- moncheite (PtTe2), neutral H_i, calculated in a cell of 27 atoms: DFT-LDA density of states within about 0.4 eV of the Fermi energy 0.380 states/eV per atom